[r2SCAN] antipolar o-Hf0.5Zr0.5O2 (Pbca) with 3.12% Mg cation substitution compensated by 1.56% vacancies on the O sublattice, fully relaxed, single Zr16Hf15MgO63 SQS (remark: not checked against measurements): shortest edge of the pseudocubic cell = 5.025 Å, middle edge of the pseudocubic cell = 5.092 Å, longest edge of the pseudocubic cell = 5.243 Å